Calculated properties

Compound & Space group & Theory & Remark & Harmonic mean of the directional hole effective masses [m_0] \\
\hline
SnLaSbO6 & P-31c & LAK & doubtful & 2.821 \\